{"compound": "aluminium nitride", "system": "substitutional Re impurity at the Al site (ReAl), net charge: +2, number of unpaired electrons: 2", "method": "r2SCAN", "Re displacement from the ideal lattice site [Å]": 0.13}
{"compound": "germanium", "system": "substitutional Re dopant (ReGe), q = -1", "method": "r2SCAN", "Re displacement from the ideal lattice site [Å]": 0.00}